First-principles data

We ran PET-MAD-S 1.6+D3(BJ) (machine-learned potential) on BrCa4SbTe2 (space group Cccm, orthorhombic) and found that its arithmetic mean of the Voigt and Reuss shear moduli is 26.32 GPa, its VRH Young's modulus is 63.70 GPa, its largest normal-mode wavenumber at the simulation cell's Brillouin-zone center is 235.6 cm^-1, its Hill-averaged Poisson ratio is 0.210, its longitudinal acoustic velocity (polycrystalline average) is 4.173 km s⁻¹ and its polycrystalline shear wave velocity is 2.528 km s⁻¹.
We ran PET-OMAD-S (machine-learned potential) on Al2Au7Cu (space group I4/mmm, tetragonal) (remark: doubtful: it relaxed to a cell whose proportions differ from the given one's by over 8%) and found that its arithmetic mean of the Voigt and Reuss shear moduli is 18.94 GPa, its VRH Young's modulus is 54.19 GPa, its elastic stiffness constant C11 is 154.6 GPa, its elastic stiffness constant C12 is 118.8 GPa, its elastic stiffness constant C13 is 125.0 GPa and its elastic stiffness constant C33 is 130.8 GPa.
When Ni3Ag5 (space group Cmmm) is calculated with EAM (force field), the arithmetic mean of the Voigt and Reuss shear moduli is 38.69 GPa, the VRH Young's modulus is 104.9 GPa, the largest normal-mode wavenumber at the simulation cell's Brillouin-zone center is 206.7 cm^-1, the Hill-averaged Poisson ratio is 0.355, the longitudinal acoustic velocity (polycrystalline average) is 4.204 km s⁻¹ and the polycrystalline shear wave velocity is 1.992 km s⁻¹.
When Ba3RaTe4 (space group Pm-3m, cubic) is calculated with PET-MAD-S 1.6 (machine-learned potential), the arithmetic mean of the Voigt and Reuss shear moduli is 16.28 GPa, the VRH Young's modulus is 40.90 GPa, the largest normal-mode wavenumber at the simulation cell's Brillouin-zone center is 99.13 cm^-1, the alloy formation enthalpy from the Fm-3m parent compounds RaTe and BaTe is -9.796 meV per atom, the Hill-averaged Poisson ratio is 0.256 and the longitudinal acoustic velocity (polycrystalline average) is 3.050 km s⁻¹.
We ran PET-MAD-S 1.6 (machine-learned potential) on BaLi2SiTe4 (space group I-42m, tetragonal) and found that its arithmetic mean of the Voigt and Reuss shear moduli is 15.16 GPa, its VRH Young's modulus is 38.57 GPa, its elastic stiffness constant C11 is 52.31 GPa, its elastic stiffness constant C12 is 22.60 GPa, its elastic stiffness constant C13 is 18.75 GPa and its elastic stiffness constant C33 is 35.02 GPa.
We ran r2SCAN meta-GGA on BaSe3Sr3Te (space group Immm, orthorhombic) and found that its arithmetic mean of the Voigt and Reuss shear moduli is 25.38 GPa, its VRH Young's modulus is 62.82 GPa, its alloy formation enthalpy from the I4/mmm parent compounds Ba4Se3Te and Sr4Se3Te is 22.79 meV per atom, its Hill-averaged Poisson ratio is 0.238, its longitudinal acoustic velocity (polycrystalline average) is 3.996 km s⁻¹ and its polycrystalline shear wave velocity is 2.343 km s⁻¹.
When Ba2Br2HgO2 (space group C2/m, monoclinic) is calculated with GGA-PBEsol, the arithmetic mean of the Voigt and Reuss shear moduli is 15.54 GPa, the VRH Young's modulus is 41.08 GPa, the Hill-averaged Poisson ratio is 0.322, the longitudinal acoustic velocity (polycrystalline average) is 3.090 km s⁻¹ and the polycrystalline shear wave velocity is 1.585 km s⁻¹.
When ordered BaSe1.5S0.5 (space group P1, triclinic) is calculated with PET-OMat-S+D3(BJ) (machine-learned potential), the arithmetic mean of the Voigt and Reuss shear moduli is 11.23 GPa, the VRH Young's modulus is 30.20 GPa and the Hill-averaged Poisson ratio is 0.345.
When CdS2SeTeZn3 (space group Imm2, orthorhombic) is calculated with PET-OMat-S (machine-learned potential), the arithmetic mean of the Voigt and Reuss shear moduli is 23.39 GPa, the VRH Young's modulus is 61.15 GPa, the largest normal-mode wavenumber at the simulation cell's Brillouin-zone center is 274.3 cm^-1, the alloy formation enthalpy from the Imm2 parent compounds CdZn3Se3Te and CdZn3S3Te is 0.233 meV per atom, the Hill-averaged Poisson ratio is 0.307 and the longitudinal acoustic velocity (polycrystalline average) is 4.158 km s⁻¹.
When NbV4Pt5 (space group P4/mmm) is calculated with MACE-MPA-0 (machine-learned potential), the arithmetic mean of the Voigt and Reuss shear moduli is 122.0 GPa, the VRH Young's modulus is 313.9 GPa, the elastic stiffness constant C11 is 457.1 GPa, the elastic stiffness constant C12 is 135.1 GPa, the elastic stiffness constant C13 is 156.5 GPa and the elastic stiffness constant C33 is 393.6 GPa.
When Co3Ni2Si5 (space group P4/mmm, tetragonal) is calculated with PET-OMat-S (machine-learned potential), the arithmetic mean of the Voigt and Reuss shear moduli is 29.74 GPa, the VRH Young's modulus is 84.83 GPa, the elastic stiffness constant C11 is 206.8 GPa, the elastic stiffness constant C12 is 195.1 GPa, the elastic stiffness constant C13 is 176.6 GPa and the elastic stiffness constant C33 is 214.8 GPa.
We ran MACE-MPA-0 (machine-learned potential) on La3CSb (space group Pm-3m) and found that its arithmetic mean of the Voigt and Reuss shear moduli is 24.57 GPa, its VRH Young's modulus is 64.38 GPa, its elastic stiffness constant C11 is 90.83 GPa, its elastic stiffness constant C12 is 39.39 GPa, its elastic stiffness constant C44 is 23.83 GPa and its Hill-averaged Poisson ratio is 0.310.
We ran GGA-PBEsol on vacancy-ordered double perovskite Rb2TiCl6 (space group Fm-3m) and found that its arithmetic mean of the Voigt and Reuss shear moduli is 7.58 GPa, its VRH Young's modulus is 19.35 GPa, its elastic stiffness constant C11 is 21.57 GPa, its elastic stiffness constant C12 is 10.83 GPa, its elastic stiffness constant C44 is 9.55 GPa and its Hill-averaged Poisson ratio is 0.276.
When BCCuY (space group P4/nmm, tetragonal) is calculated with SevenNet-0 (machine-learned potential), the arithmetic mean of the Voigt and Reuss shear moduli is 58.26 GPa, the VRH Young's modulus is 151.3 GPa, the elastic stiffness constant C11 is 214.3 GPa, the elastic stiffness constant C12 is 94.63 GPa, the elastic stiffness constant C13 is 82.17 GPa and the elastic stiffness constant C33 is 187.1 GPa.
When Ba2Se3Sr2Te (space group I4/mmm, tetragonal) is calculated with HSE06 hybrid DFT, the arithmetic mean of the Voigt and Reuss shear moduli is 23.29 GPa, the VRH Young's modulus is 57.97 GPa, the elastic stiffness constant C11 is 84.53 GPa, the elastic stiffness constant C12 is 12.77 GPa, the elastic stiffness constant C13 is 13.88 GPa and the elastic stiffness constant C33 is 90.50 GPa.
We ran PET-OMat-S (machine-learned potential) on Ir2Nb (space group I41/amd, tetragonal) and found that its arithmetic mean of the Voigt and Reuss shear moduli is 141.8 GPa, its VRH Young's modulus is 363.9 GPa, its elastic stiffness constant C11 is 438.0 GPa, its elastic stiffness constant C12 is 228.0 GPa, its elastic stiffness constant C13 is 186.9 GPa and its elastic stiffness constant C33 is 440.4 GPa.
When Al3Ga4InP6Sb2 (space group Pm, monoclinic) is calculated with PET-OMat-S (machine-learned potential), the arithmetic mean of the Voigt and Reuss shear moduli is 37.16 GPa, the VRH Young's modulus is 93.47 GPa, the largest normal-mode wavenumber at the simulation cell's Brillouin-zone center is 424.7 cm^-1, the alloy formation enthalpy from the R3m parent compounds In2Ga2P3Sb and Al2Ga2P3Sb is 1.833 meV per atom, the Hill-averaged Poisson ratio is 0.258 and the estimated Vickers hardness (empirical correlation) is 5.611 GPa.
When Mg4O12TiZr3 (space group P-1, triclinic) is calculated with MACE-MPA-0 (machine-learned potential), the arithmetic mean of the Voigt and Reuss shear moduli is 82.23 GPa, the VRH Young's modulus is 211.6 GPa, the largest normal-mode wavenumber at the simulation cell's Brillouin-zone center is 725.7 cm^-1, the Hill-averaged Poisson ratio is 0.287, the longitudinal acoustic velocity (polycrystalline average) is 7.876 km s⁻¹ and the polycrystalline shear wave velocity is 4.305 km s⁻¹.
We ran MACE-MPA-0 (machine-learned potential) on NSc2Zn (space group Cmcm, orthorhombic) and found that its arithmetic mean of the Voigt and Reuss shear moduli is 66.90 GPa, its VRH Young's modulus is 163.8 GPa, its Hill-averaged Poisson ratio is 0.224, its longitudinal acoustic velocity (polycrystalline average) is 6.399 km s⁻¹, its polycrystalline shear wave velocity is 3.817 km s⁻¹ and its θD from elastic constants is 506.6 K.
When MgPo (magnesium polonide) (space group F-43m, cubic) is calculated with HSE06 hybrid DFT, the arithmetic mean of the Voigt and Reuss shear moduli is 11.31 GPa, the VRH Young's modulus is 30.35 GPa, the elastic stiffness constant C11 is 41.22 GPa, the elastic stiffness constant C12 is 27.25 GPa, the elastic stiffness constant C44 is 15.63 GPa and the Hill-averaged Poisson ratio is 0.341.
We ran revPBE0 on CaMg2Hg3O6 (space group C2/m) and found that its arithmetic mean of the Voigt and Reuss shear moduli is 27.40 GPa, its VRH Young's modulus is 74.19 GPa, its largest normal-mode wavenumber at the simulation cell's Brillouin-zone center is 680.8 cm^-1, its alloy formation enthalpy from the R-3m parent compounds MgHgO2 and CaHgO2 is 17.00 meV per atom, its Hill-averaged Poisson ratio is 0.354 and its longitudinal acoustic velocity (polycrystalline average) is 4.085 km s⁻¹.
We ran MACE-MPA-0 (machine-learned potential) on CoNi3Sn6Y (space group Cm, monoclinic) and found that its arithmetic mean of the Voigt and Reuss shear moduli is 36.30 GPa, its VRH Young's modulus is 95.60 GPa, its largest normal-mode wavenumber at the simulation cell's Brillouin-zone center is 228.0 cm^-1, its alloy formation enthalpy from the I-42m parent compounds YCo4Sn6 and YNi4Sn6 is -4.290 meV per atom, its Hill-averaged Poisson ratio is 0.317 and its longitudinal acoustic velocity (polycrystalline average) is 4.117 km s⁻¹.
When BaNb2O6 (barium metaniobate) (space group Pbam, orthorhombic) is calculated with GGA-PBEsol, the arithmetic mean of the Voigt and Reuss shear moduli is 59.96 GPa, the VRH Young's modulus is 155.3 GPa and the Hill-averaged Poisson ratio is 0.295.
When C5Mo2Ti3 (space group C2/m, monoclinic) is calculated with PET-OMAD-S (machine-learned potential), the arithmetic mean of the Voigt and Reuss shear moduli is 145.9 GPa, the VRH Young's modulus is 370.8 GPa, the largest normal-mode wavenumber at the simulation cell's Brillouin-zone center is 634.0 cm^-1, the Hill-averaged Poisson ratio is 0.271, the longitudinal acoustic velocity (polycrystalline average) is 8.384 km s⁻¹ and the polycrystalline shear wave velocity is 4.701 km s⁻¹.
We ran PET-OMat-S (machine-learned potential) on Se3V2 (space group P21/m, monoclinic) and found that its arithmetic mean of the Voigt and Reuss shear moduli is 31.10 GPa, its VRH Young's modulus is 72.88 GPa, its Hill-averaged Poisson ratio is 0.172, its longitudinal acoustic velocity (polycrystalline average) is 3.606 km s⁻¹, its polycrystalline shear wave velocity is 2.271 km s⁻¹ and its θD from elastic constants is 280.6 K.
When N2Nb3TaZr2 (space group Imma, orthorhombic) is calculated with PET-OMat-S (machine-learned potential), the arithmetic mean of the Voigt and Reuss shear moduli is 60.37 GPa, the VRH Young's modulus is 163.6 GPa, the largest normal-mode wavenumber at the simulation cell's Brillouin-zone center is 539.4 cm^-1, the alloy formation enthalpy from the P4/nmm parent compounds ZrNb2N and ZrTa2N is -1.924 meV per atom, the Hill-averaged Poisson ratio is 0.355 and the longitudinal acoustic velocity (polycrystalline average) is 5.477 km s⁻¹.
We ran GGA-PBEsol on Fr4CuBr3 (space group Cmmm) and found that its arithmetic mean of the Voigt and Reuss shear moduli is 4.92 GPa, its VRH Young's modulus is 12.82 GPa, its Hill-averaged Poisson ratio is 0.302, its longitudinal acoustic velocity (polycrystalline average) is 1.850 km s⁻¹, its polycrystalline shear wave velocity is 0.985 km s⁻¹ and its θD from elastic constants is 89.59 K.
When ordered YAs0.75Sb0.25 (space group Cmmm, orthorhombic) is calculated with PET-MAD-S 1.6 (machine-learned potential), the arithmetic mean of the Voigt and Reuss shear moduli is 46.83 GPa, the VRH Young's modulus is 114.6 GPa, the Hill-averaged Poisson ratio is 0.223, the longitudinal acoustic velocity (polycrystalline average) is 4.833 km s⁻¹, the polycrystalline shear wave velocity is 2.885 km s⁻¹ and the θD from elastic constants is 321.3 K.
When F6GeKRb (space group P3m1, trigonal) is calculated with r2SCAN+D3(BJ), the arithmetic mean of the Voigt and Reuss shear moduli is 18.47 GPa, the VRH Young's modulus is 47.33 GPa, the largest normal-mode wavenumber at the simulation cell's Brillouin-zone center is 633.2 cm^-1, the alloy formation enthalpy from the P-3m1 parent compounds K2GeF6 and Rb2GeF6 is 4.953 meV per atom, the Hill-averaged Poisson ratio is 0.281 and the longitudinal acoustic velocity (polycrystalline average) is 3.919 km s⁻¹.
We ran SevenNet-l3i5 (machine-learned potential) on Al3V2 (space group P4/m, tetragonal) and found that its arithmetic mean of the Voigt and Reuss shear moduli is 31.09 GPa, its VRH Young's modulus is 86.40 GPa, its elastic stiffness constant C11 is 166.6 GPa, its elastic stiffness constant C12 is 116.0 GPa, its elastic stiffness constant C13 is 115.2 GPa and its elastic stiffness constant C33 is 150.7 GPa.
We ran MACE-MPA-0+D3(BJ) (machine-learned potential) on AlHf2Pt2Sb (space group I-42d, tetragonal) and found that its arithmetic mean of the Voigt and Reuss shear moduli is 61.17 GPa, its VRH Young's modulus is 163.0 GPa, its elastic stiffness constant C11 is 231.8 GPa, its elastic stiffness constant C12 is 131.1 GPa, its elastic stiffness constant C13 is 125.9 GPa and its elastic stiffness constant C33 is 230.0 GPa.
When Au6La (space group C2/c, monoclinic) is calculated with SevenNet-0 (machine-learned potential), the arithmetic mean of the Voigt and Reuss shear moduli is 11.52 GPa, the VRH Young's modulus is 33.35 GPa, the Hill-averaged Poisson ratio is 0.447, the longitudinal acoustic velocity (polycrystalline average) is 2.825 km s⁻¹, the polycrystalline shear wave velocity is 0.872 km s⁻¹ and the θD from elastic constants is 107.7 K.